DFT results

r2SCAN meta-GGA predicts that BaPdGa (P213) has a net magnetic moment μ of 0.00 μB/atom.
r2SCAN meta-GGA gives the (211) surface plane of Nb₁₃Ti₃ (No. 221) a work function of 4.08 eV.
r²SCAN+rVV10 predicts that Cu₂Hf₃ (No. 136) (ISPIN = 1) has a V/N of 17.6 A^3/atom.
HSE06 hybrid DFT gives Rb8Na15AgSb8Se32 (I-4) a V/N of 32.7 A^3/atom.
r2SCAN meta-GGA gives the Gaᵢ defect in Ta₂MgN₄ (No. 63) a volume occupied by a single inserted Ga atom of 14.6 Å3 and a ΔM_tot of the cell on adding one Ga atom of 0.00 μB.
r²SCAN+rVV10 gives the (10-2) surface plane of YSiSe₃ (No. 14) a specific surface energy of 0.54 J/m^2.
DFT (PBEsol) predicts that the (0001) surface plane of Bi₃CuLa₅ (No. 193) has a specific surface energy of 0.87 J/m^2.
r2SCAN meta-GGA predicts that Al₁₄Ba₁₂O₃₃ (No. 82) has an enthalpy of formation of -3.20 eV per atom.